Calculated properties

Q: What does r2SCAN give for C at the Σ7 (321)[-111] symmetric tilt grain boundary in bcc W (most stable site, one solute atom per 0.94 nm²)?
A: The shortest C-W distance from the solute is 2.08 Å, the Bader charge of the C solute is -1.52 e and the Voronoi volume of the C solute is 11.9 Å³.